First-principles data

According to BEEF-vdW, TiAg$_2$MgSe$_4$ (I$\bar{4}$) has a hole mass (harmonic mean over directions) of 1.080 m_e, a shear modulus (Hill average) of 10.30 GPa, a Young's modulus (Hill average) of 28.57 GPa, an elastic constant C11 of 53.08 GPa and an elastic constant C12 of 36.53 GPa. According to r²SCAN, ZnSnMg$_2$O$_4$ (P2/m) (under an applied pressure of 8 GPa) (remark: doubtful) has a hole mass (harmonic mean over directions) of 0.930 m_e. At the PBEsol level, KGdSeS (P2/m) shows a hole mass (harmonic mean over directions) of 0.421 m_e, a shear modulus (Hill average) of 25.83 GPa, a Young's modulus (Hill average) of 63.99 GPa, a largest spin moment on one atom of 6.929 μB, a Poisson's ratio (Hill average) of 0.239 and a longitudinal speed of sound in a polycrystal of 4.005 km/s. At the r²SCAN+D3(BJ)-ATM level, C$_4$H$_2$N$_4$S$_4$ (C2/c) (remark: doubtful) shows a hole mass (harmonic mean over directions) of 3.322 m_e. According to AK13, CaB2GeO6 (R-3) (remark: doubtful) has a hole mass (harmonic mean over directions) of 3.721 m_e. At the PBEsol level, Mg$_6$O$_5$Se (C2/m) (remark: doubtful) shows a hole mass (harmonic mean over directions) of 0.696 m_e. At the MS1 level, Ni2BrCl3 (P1) (P1 order with 36% unlike pairs) shows a hole mass (harmonic mean over directions) of 4.068 m_e. According to r²SCAN+D3(BJ), MgSc$_2$S$_4$ (magnesium scandium sulfide) (R$\bar{3}$m) (+5.4% shear, axes [11$\bar{2}$0] and [1$\bar{1}$00]) has a hole mass (harmonic mean over directions) of 1.443 m_e, an energy relative to the unstrained cell of 3.688 meV/atom and a shear stress of 0.932 GPa. At the AM05 level, NbZnAgO$_4$ (C2) (C2 configuration) (remark: doubtful) shows a hole mass (harmonic mean over directions) of 3.410 m_e. According to optB88-vdW, C10H8I2N2Pt (C2/c) (at 4 GPa) (remark: doubtful) has a hole mass (harmonic mean over directions) of 2.208 m_e. At the vdW-DF2 level, YSiO (R$\bar{3}$m) shows a hole mass (harmonic mean over directions) of 0.752 m_e. According to AM05, CrCs$_3$O$_8$ (I$\bar{4}$2m) (remark: doubtful) has a hole mass (harmonic mean over directions) of 8.094 m_e.